AuNi2Mn2 (No. 127) by DFT-r2SCAN (remark: doubtful: it includes the strain energy of another functional's geometry) => energy of formation -0.1 eV/atom